Simulation summary

Calculations on CuPb₂As₃ (space group Cc) with PBEsol yield a V/N of 27.0 Å³/atom.
Calculations on MgHgS₂ (space group P3m1) with PBEsol (remark: doubtful) yield an ε_∞ (isotropic average) of 6.981 and a zero-frequency electronic refractive index (directional average) of 2.642.